Calculated properties

bare monoclinic-phase HfO2 (001) substrate, surface Hf atom (bonded to 7 O; 1.2 Å below the adsorbate-free surface's top heavy atom) beside reacted F2 (split into 2 × F (on Hf)), adsorbate coverage of 0.95 per nm² by r2SCAN ΔSCF on r2SCAN+rVV10 geometries (remark: its lab check passed, but had no case like this; the surface is metastable, as it has a lower form; other products may be lower; less sure for a transition metal in a compound) -> hafnium 4f7/2 core-electron binding energy shift (ΔCEBE) from the same level in the substrate -0.12 eV, Hf 4f7/2 initial-state shift vs. the substrate line -0.31 eV, final-state (screening) contribution to the Hf 4f7/2 binding energy shift from the substrate line 0.19 eV